First-principles data

r2SCAN gives LiSc6RhBr12 [R-3] a mass density of 4.11 g/cm³, a decomposition energy (negative if stable) of -3 meV per atom and a cohesive energy of 4.11 eV per atom.
r2SCAN gives AlInP2 [Cm] a mass density of 3.68 g/cm³, a decomposition energy (negative if stable) of 23 meV per atom and a cohesive energy of 3.73 eV per atom.